DFT results

AgF₆Mn (R3̄); MACE-MPA-0 (machine-learned potential); frequency of the lowest Γ-point optical mode (negative values denote imaginary frequencies): 31.91 cm^-1
Pd₄S (P4̄2₁c), -1% uniaxial deformation along [110]; SevenNet-l3i5 (machine-learned potential); frequency of the lowest Γ-point optical mode (negative values denote imaginary frequencies): 44.44 cm^-1